First-principles data

When the neutral point defect V_Ge (site 2 of 5) in ordered Ge0.8Si0.2 in I-4m2 (50-atom cell, Si-rich) is calculated with PET-OMat-S (machine-learned potential), the formation enthalpy is 2.88 eV.
When a neutral P vacancy (site 1 of 4) in Ga3P2As in P1 (24-atom cell, from the pure elements) is calculated with PBE+D3(BJ) (remark: doubtful: it includes the strain energy of another functional's geometry), the formation enthalpy is 2.69 eV.
We ran MACE-MPA-0 (machine-learned potential) on the neutral point defect In_As in InAs (32-atom cell, In-rich) and found that its formation enthalpy is 0.95 eV.
We ran DFT (PBE) on the neutral point defect Li_i in Ge2Si in Imma (30-atom cell, Ge-rich) (remark: doubtful: it includes the strain energy of another functional's geometry) and found that its formation enthalpy is 0.34 eV.